Simulation summary

compound; symmetry; system; theory; remark; result
amorphous Al3O3N network; -; reaction Al-O + NH3 → Al-NH2 + H-O of one molecule with one Al-O bond, cleavage of one typical 1.86 Å bond between the attacked Al (bonded to 5 O, 1 N) and O (bonded to 3 Al, at 129° and 140° to the cleaved bond); transition-state theory on r2SCAN+rVV10; "not checked against measurements; a learned potential made the glass; other bonds change too; rough, as the saddle's unstable mode wasn't resolved; no tunnelling or back reaction"; "log10 of the prefactor in s⁻¹ (including the zero-point term, 25 °C) 13.3; log10 of the prefactor in s⁻¹ (including the zero-point term, 400 °C) 12.9; log10 of the prefactor in s⁻¹ (including the zero-point term, 900 °C) 12.7"
bare InAs(110); -; reaction H2S → SH* + H* (dissociative adsorption), 1.57 nm² cell; r2SCAN+rVV10; -; "length of the new H-As bond in the product 1.52 Å; length of the new S-In bond in the product 2.61 Å"
GaN:Ca,Sn (12.5 and 12.5 cat%, respectively), layered hexagonal structure with the layers fixed flat; -; cell and ions relaxed to zero stress, single Ga36Ca6Sn6N48 SQS cell; r2SCAN+rVV10; -; "volume per cation site 24.10 Å³; c/a ratio 1.366"
interstitial H near the interface of amorphous SiO2 on β-Ga2O3(-201); -; 5.2 Å into the β-Ga2O3 from interface 2, bonded to 1 O at charge +1, bonded to 2 Ga at charge -1; hybrid DFT (HSE06); "one site in one model; shallow levels aren't counted; its depth differs with its charge"; "stable charge with the Fermi level at the VBM of β-Ga2O3 1 e; stable charge with the Fermi level at the CBM of β-Ga2O3 -1 e"
reaction Sc(CH3)Cp2* → ScCp2* + CH3* on Al/Sc-terminated Al3Sc(111); -; -; harmonic transition-state theory on r2SCAN+rVV10//rev-vdW-DF2; "the same calculation in rev-vdW-DF2 missed its lab check on barriers; an adsorbate's ring lies on the surface, and has nearly left its metal"; "log10 of the forward rate constant in s⁻¹ (200 °C) 10.7; log10 of the forward rate constant in s⁻¹ (300 °C) 11.2; log10 of the forward rate constant in s⁻¹ (400 °C) 11.5"
aqueous-phase rupture of the Si–H bond of SiF3-H by the OH⁻ anion, with the N(CH3)4⁺ cation; -; extra explicit H2O: 3, etchant: 1 mol/L, preassociated, mechanism: associative; r2SCAN-D4/SMD//B3LYP-D4; "this method missed its lab check; in ωB97M-V/SMD it lies below a neighboring minimum, so is no barrier from that side"; Gibbs energy of the second transition state relative to the separated reactants (Si-O forms, 25 °C) -46.5 kJ/mol
amorphous GeSe2 network; -; reaction Ge-Se + H2S → Ge-SH + H-Se of one molecule with one Ge-Se bond, site selected as typical, Ge–Se distance 2.39 Å, first shell of 4 Se for the attacked Ge and 2 Ge for the leaving Se, Ge–Se–Ge = 80°; r2SCAN on r2SCAN+rVV10 geometries; "barely checked against measurements; a learned potential made the glass; probably about 0.2 eV too low, to judge by coupled cluster on molecules"; "transition-state energy (relative to the free gas and the empty glass) 1.53 eV; activation barrier (from the molecule's lowest state beside the bond) 0.81 eV"
amorphous form of In2O3; -; "In atom (bonded to 6 O; to 5 O without the defect; 2.54 Å from the defect) at interstitial H (charge -1; as a hydroxyl; nearest metals In at 2.4 Å, In at 2.5 Å, In at 2.7 Å, In at 2.9 Å and In at 2.9 Å)"; DFT (r2SCAN); "not checked against measurements; a learned potential made the glass; it may ionize in a larger cell; metals trap two of the electrons, and in HSE06 such forms are almost never as stable as charge +1; includes a lasting rearrangement of the glass; without the cell's charged background, about 0.2 eV higher per unit of positive charge; with the core hole its sign may differ"; "initial-state In 1s binding-energy shift (relative to its element's mean in the defect-free film) 0.35 eV; initial-state In 1s binding-energy shift (relative to the same atom without the defect) 0.04 eV"
hydroxylated α-Al2O3(1-102), with 4.1 terminal OH and 4.1 bridging OH per nm²; -; C atom (bonded to 2 H, C and S) of intact adsorbed EtSH, coverage 0.82 per nm²; PBEsol ΔSCF on r2SCAN+rVV10 geometries; "not checked against measurements; at best metastable, as a reacted form is lower"; core-level C 1s binding-energy shift (relative to C bonded to 2 H, C and S in gaseous EtSH) -1.22 eV
the reaction CHCHCCHC* → CHCHCCH* + C* on Mo/Si-terminated tetragonal MoSi2(110); -; -; rev-vdW-DF2; -; "C-C distance in the transition state (breaking bond) 2.20 Å; magnitude of the transition state's imaginary frequency (rigid slab) 340 cm-1; net Bader charge on the adsorbate in the transition state -3.78 e; zero-point correction to the forward barrier -0.07 eV"
H_i close to the Ge(001)–Al2O3 boundary; -; 7.0 Å into the Ge from interface 2, the lower (001) face of Ge against Al2O3, bonded to 2 Ge at charge +1, bonded to 1 Ge at charge -1, Fermi level at the VBM of Ge, against H2 molecules; hybrid DFT (HSE06); "one site in one model; not checked against measurements"; "formation energy (charge +1) 1.29 eV; formation energy (charge 0) 1.85 eV; formation energy (charge -1) 1.93 eV"
cubic InP; F-43m; P_In-P_In complex, charge +1, spin 1/2, about C1 symmetry, nucleus: P with 4 In at 2.56 to 2.59 Å, 4.21 Å from the atom with the most spin; hybrid DFT (HSE06); "this charge is never the stable one; the isotropic part lacks core polarization"; "principal ³¹P hyperfine value (smallest in size) 86.3 MHz; principal ³¹P hyperfine value (middle in size) 88.0 MHz; principal ³¹P hyperfine value (largest in size) 111 MHz"
zinc blende AlAs; -; H_i-C_As complex, charge -2, C2v symmetry, local vibrational mode: the 14th highest of 14, mostly of atoms other than the defect's H and C, in a phonon gap; DFT (r2SCAN); -; "share of the mode's kinetic energy (on an Al 1.79 Å from the defect's H, the higher in share of 2 such) 0.19; share of the mode's kinetic energy (on an Al 1.79 Å from the defect's H, the lower in share of 2 such) 0.18; share of the mode's kinetic energy (on an Al 1.98 Å from the defect's C, the higher in share of 2 such) 0.07; share of the mode's kinetic energy (on the defect's C) 0.06; share of the mode's kinetic energy (on an Al 1.98 Å from the defect's C, the lower in share of 2 such) 0.03"
amorphous ternary oxide containing gallium and zinc in a mole ratio of 5 to 1; -; "Ga atom (bonded to 4 O; 2.82 Å from the defect) at interstitial H (charge -1; as H on metal; nearest metals Ga at 1.5 Å, Zn at 2.1 Å, Ga at 2.5 Å, Ga at 2.8 Å and Ga at 2.9 Å)"; LAK on r2SCAN geometries; "such values missed their lab check; a learned potential made the glass; usually not the lowest form at this charge; the sign means little, as η is near 1"; quadrupole coupling C_Q of ⁷¹Ga 12.3 MHz
the transition state of the gas-phase protolysis SiF3CH3 + HF → SiF4 + CH4; -; singlet path; ωB97X-D3(BJ); -; "H-C distance (forming bond) 1.33 Å; H-C Mayer bond order (forming bond) 0.43"
amorphous In-Ga oxide (In:Ga = 1:1); -; "O atom (bonded to 3 Ga; 1.54 Å from the defect) at interstitial H (charge -1; as a hydroxyl; nearest metals Ga at 2.3 Å, Ga at 2.6 Å, In at 2.6 Å, Ga at 2.7 Å and In at 2.7 Å)"; HSE06 on r2SCAN geometries; "such values missed their lab check; a learned potential made the glass; metals trap two of the electrons, and in HSE06 such forms are almost never as stable as charge +1; includes a lasting rearrangement of the glass"; quadrupole coupling C_Q of ¹⁷O 4.77 MHz